First-principles data

1. alpha-cristobalite SiO$_{2}$ (101) surface carrying 4.9 × 10¹⁴ single silanols/cm², gain peak (mostly the scissor of CH2 bonded to two C; the lower in wavenumber of 2 such) in the infrared difference spectrum (after less before, reacting groups only, field normal to the surface, 20 cm-1 line width) of the step O-H* + Ir(EtCp)(cod) → O-Ir(cod)* + EtCpH (cod = 1,5-cyclooctadiene), in-plane cell area of 1.6 nm²: r2SCAN+rVV10 (remark: not checked against measurements; the product may have lower forms) per-cell gain in infrared absorption intensity, given as that of one equally tall line 1.1 km/mol
2. bare (111)-oriented Ir, gain peak (mostly the umbrella of CH3 bonded to C) in the infrared difference spectrum (after less before, reacting groups only, field normal to the surface, 20 cm-1 line width) of the step ZnEt2 → ZnEt* + Et*, in-plane cell area of 1.0 nm²: r2SCAN+rVV10 (remark: not checked against measurements; noisy force constants; the product may have lower forms) per-cell gain in infrared absorption intensity, given as that of one equally tall line 2.5 km/mol
3. W(110) covered by half a monolayer of O in 3-fold hollow sites with (2×1) periodicity, gain peak (mostly the C-H stretch of CH3 bonded to N; the higher in wavenumber of 2 such) in the infrared difference spectrum (after less before, reacting groups only, field normal to the surface, 20 cm-1 line width) of the step SiMe3(NMe2) → SiMe3* + NMe2*, in-plane cell area of 1.1 nm²: r2SCAN+rVV10 (remark: not checked against measurements; the product may have lower forms) per-cell gain in infrared absorption intensity, given as that of one equally tall line 19 km/mol
4. m-HfO$_{2}$(-111) surface without adsorbates, gain peak (mostly the antisymmetric deformation of CH3 bonded to N; the lower in wavenumber of 2 such) in the infrared difference spectrum (after less before, reacting groups only, field normal to the surface, 20 cm-1 line width) of the step SiMe2(NMe2)2 → SiMe2(NMe2)* + NMe2*, in-plane cell area of 1.3 nm²: r2SCAN+rVV10 (remark: not checked against measurements; the product may have lower forms) per-cell gain in infrared absorption intensity, given as that of one equally tall line 4.1 km/mol
5. clean p(2×2)-reconstructed Ge(100) surface with asymmetric dimers, gain peak (mostly the N-C stretch of CH3 bonded to N) in the infrared difference spectrum (after less before, reacting groups only, field normal to the surface, 20 cm-1 line width) of the step Hf(NEtMe)4 → Hf(NEtMe)3* + NEtMe*, in-plane cell area of 1.3 nm²: r2SCAN+rVV10 (remark: not checked against measurements; the product may have lower forms) per-cell gain in infrared absorption intensity, given as that of one equally tall line 14 km/mol